Calculated properties

With r2SCAN molecular dynamics, we obtain for the recoil ejection of HfF2 from the surface of initially bare monoclinic HfO2(-111), then modified (O replaced by 2 F: 10.7 per nm²) (kick along the outward normal to the group HfF2 as a whole, which has 4 Hf-F bonds to the surface and whose Hf lies 1.63 Å below the highest atom, 1.31 nm² cell at 0 K, one trajectory after a recoil of 10.88 eV, the departing fragment being the kicked atoms with any ligands that hung on them, less any that have broken away) (remark: may be off, as the trajectory didn't conserve energy well) a restoring force acting on the outgoing fragment, t = 16.85 fs of 3.51 eV/Å, a restoring force acting on the outgoing fragment, t = 34.72 fs of 4.38 eV/Å, a restoring force acting on the outgoing fragment, t = 55.72 fs of 4.69 eV/Å, a restoring force acting on the outgoing fragment, t = 82.72 fs of 1.32 eV/Å, a restoring force acting on the outgoing fragment, t = 109.72 fs of 2.93 eV/Å and a restoring force acting on the outgoing fragment, t = 147.46 fs of -2.04 eV/Å.
With r2SCAN molecular dynamics, we obtain for the recoil ejection of WO from the surface of pristine monoclinic WO3(001) (single trajectory, 13.67 eV kick to the whole WO group along the outward normal (5 W-O surface bonds, W 1.65 Å below the topmost atom), 1.08 nm² cell at 0 K, fragment taken as the kicked atoms with the ligands they carried, less any lost on the way) (remark: may be off, as the trajectory didn't conserve energy well) a restoring force acting on the outgoing fragment, t = 179.51 fs of -1.69 eV/Å, a restoring force acting on the outgoing fragment, t = 218.5 fs of 1.41 eV/Å, a restoring force acting on the outgoing fragment, t = 260.5 fs of 0.51 eV/Å, a restoring force acting on the outgoing fragment, t = 311.5 fs of -0.76 eV/Å and a restoring force acting on the outgoing fragment, t = 356.5 fs of 0.69 eV/Å.